h-boron nitride (P6₃/mmc), -0.8% uniaxial strain along [0001] by DFT (LDA) → ΔE vs. the undeformed cell 0.200 meV atom⁻¹, applied uniaxial stress (σ > 0 for tension) -0.271 GPa
orthorhombic VHfSiGe (Pmm2), +1.2% biaxial strain in the (001) plane by PET-MAD-S 1.6 (machine-learned potential) (remark: doubtful: it relaxed to a cell whose proportions differ from the given one's by over 8%) → ΔE vs. the undeformed cell 0.995 meV atom⁻¹, mean in-plane stress σ_∥ (positive = tensile) 0.914 GPa
diamond (carbon), +1% biaxial strain in the (111) plane by DFT-PBE → ΔE vs. the undeformed cell 3.554 meV atom⁻¹, mean in-plane stress σ_∥ (positive = tensile) 11.99 GPa
orthorhombic NiPtFeMn (Pmmm), +2.4% biaxial strain in the (001) plane by PET-OMat-S (machine-learned potential) → ΔE vs. the undeformed cell 7.280 meV atom⁻¹, mean in-plane stress σ_∥ (positive = tensile) 2.461 GPa